Formula; Case; Theory; Remark; Result
interstitial H close to the interface of HfO₂ on the In-terminated (001) surface of InAs; 1.3 Å into the InAs from interface 1, the upper cation-terminated (001) face of InAs against HfO2, bonded to 1 O at charge +1, bonded to 1 O at charge -1; hybrid DFT (HSE06); "one site in one model; one charge is only metastable; its depth differs with its charge; this method missed its lab check"; "thermodynamic charge-state transition energy (+1/0) from the valence band top of InAs 2.52 eV; CTL (+1/0) depth below the InAs CBM -2.28 eV; thermodynamic charge-state transition energy (+1/0) measured from the valence band top of amorphous HfO₂ 5.00 eV; separation between the amorphous HfO₂ conduction-band edge and the +1/0 trap level, EC − Et 0.56 eV"
initially clean NbN(100) after adsorption of 2.6 H atoms per nm²; 0.78 nm² surface cell; RPBE//r2SCAN+rVV10; -; "work function (WF) 4.11 eV; shift in work function (ΔΦ) caused by the surface modification 1.10 eV"